At the r²SCAN level, a neutral Cu self-interstitial in CuAlSnO4 (space group Imma, No. 74) (28 atoms per supercell, pure elements as reference) (remark: doubtful: it includes the strain energy of another functional's geometry) shows a defect formation energy of 1.95 eV.